Calculated properties

When a Nb dopant on a C site in 3C-silicon carbide (charge state +1, off-center Nb, free-carrier scattering neglected, defect concentration 1×10²⁰ cm⁻³, 300 K, RTA) is calculated with r2SCAN + T-matrix and Boltzmann transport (remark: this method missed its lab check on dopants that give free carriers; the defect's scattering is probably a little low; may not be converged in the phonon mesh), the phonon frequency at 50% cumulative lattice thermal conductivity is 1.9 THz and the cutoff phonon mean free path for 50% accumulation of κ_lat is 3400 nm.